DFT results

Task: estimate the r2SCAN meta-GGA result for HfV₄Ru₅ (P4/mmm, No. 123).
Answer: EFG Vzz (Hf) -15.0 ×10²¹ V/m², asymmetry parameter η of the Hf EFG tensor 0.00, magnitude of the Hf quadrupole coupling constant 1218 MHz and highest zero-field quadrupole resonance frequency of the Hf nuclei 261 MHz

Task: estimate the r2SCAN meta-GGA result for CuAuSn₂ (P3̄m1, No. 164).
Answer: C11 122 GPa, C12 78.5 GPa, C13 58.5 GPa, C33 170 GPa, C44 43.4 GPa and C14 7.1 GPa